Calculated properties

A (11-20) slab of trigonal HgSnS (space group P3m1, no. 156) (d<sub>slab</sub> = 5.9 Å) was studied in r2SCAN (remark: doubtful: the reference from which the result counts may be unsound), where its surface energy equals 0.15 J/m². Sr2LuBiO6 (space group R-3) was studied in PBEsol (remark: doubtful), where its calculated widest gap near the Fermi level equals 2.082 eV. monoclinic Ti<sub>3</sub>Mo<sub>5</sub> (space group C2/m, no. 12) was studied in PBEsol, where its volume equals 15.3 Å³ per atom. orthorhombic Cu<sub>2</sub>SiSe<sub>2</sub>S (space group Cmc2<sub>1</sub>, no. 36) was studied in LDA, where its calculated band gap equals 0.92 eV. Within r2SCAN, Hg incorporated on the Ga sublattice (Hg<sub>Ga</sub>) (site 2 of 2) in rhombohedral ordered In<sub>0.6</sub>Ga<sub>0.4</sub>As<sub>0.8</sub>Sb<sub>0.2</sub> (space group R3m, no. 160) (1 out of 8) (remark: doubtful: the moment doesn't fit the electron count, so bands are partly filled on this k-mesh) is found to have a net spin moment of the cell of 0.625 μB and a largest spin moment on one atom of 0.062 μB. Within HSE06, Ba5SrLa2In8 (space group I4/mmm) is found to have a volume of 36.2 Å³ per atom. Within rev-vdW-DF2, a (100) slab of orthorhombic WRh (space group Pmma, no. 51) (d<sub>slab</sub> = 8.8 Å) is found to have a calculated band gap of 0.00 eV. As measured, bulk WRh (phase not stated) has a band gap of 0 eV (a metal, no gap). Within HISS+SOC, the (100) surface of InAl2AsSb2 (space group Imm2) (10.8 Å film) is found to have a calculated band gap of 1.44 eV. Within r2SCAN+rVV10, tetragonal Zr<sub>2</sub>Sn (space group P4/nmm, no. 129) is found to have a formation energy of -0.56 eV per atom. rhombohedral ordered In<sub>0.6</sub>Al<sub>0.4</sub>P<sub>0.2</sub>Sb<sub>0.8</sub> (space group R3m, no. 160) was studied in OFR2 (remark: doubtful: it includes the strain energy of another functional's geometry), where its formation energy equals -0.21 eV per atom. Se incorporated on the Br sublattice (Se<sub>Br</sub>) (next to 2 Tl) in monoclinic Cs<sub>2</sub>Tl<sub>3</sub>Br<sub>5</sub> (space group C2/m, no. 12) (1 out of 15) was studied in r2SCAN+D3(BJ), where its net spin moment of the cell equals 1 μB and its largest spin moment on one atom equals 0.429 μB. Br incorporated on the Li sublattice (Br<sub>Li</sub>) in rhombohedral LiLa<sub>2</sub>FeO<sub>6</sub> (space group R-3, no. 148) (1 out of 4) was studied in r2SCAN+rVV10 (remark: not the ground state), where its net spin moment of the cell equals 14 μB and its largest spin moment on one atom equals 3.143 μB. Within r2SCAN, In incorporated on the Au sublattice (In<sub>Au</sub>) in tetragonal Pt<sub>9</sub>AuCu<sub>2</sub> (space group P4/mmm, no. 123) (1 out of 4) is found to have a density of states within about 0.4 eV of the Fermi level of 0.801 states/eV per atom. Within PET-OMAD-S (machine-learned potential), rhombohedral Hf<sub>2</sub>C (space group R-3m, no. 166) is found to have a volume of 16.2 Å³ per atom. Within r2SCAN+D4, a (11-20) slab of trigonal GaB<sub>2</sub>P<sub>2</sub>Sb (space group P3m1, no. 156) (d<sub>slab</sub> = 9.0 Å) is found to have an ionization potential of 4.99 eV. Within r2SCAN, Zn substituting for Li in ferroelectric LiNbO3 (space group R3c) (1 in 8) (remark: doubtful) is found to have a net spin moment of the cell of 0.311 μB and a largest spin moment on one atom of 0.041 μB.